First-principles data

1. (101)-oriented alpha-cristobalite SiO2 with 4.9 Q3 Si-OH surface sites per nm², band of the symmetric Si-C stretch of CH3 bonded to Si (mixed with the motion of the slab's own bonds; symmetric Si-O stretch of O bonded to two Si; one mode per cell) at the reacting site after the step O-H* + SiMe3(OEt) → O-SiMe2(OEt)* + CH4, 1.6 nm² surface cell: rev-vdW-DF2 (remark: not checked against measurements; the product may have lower forms; less sure, as it couples to atoms that were held) infrared intensity (per cell, field normal to the surface) 5.4 km/mol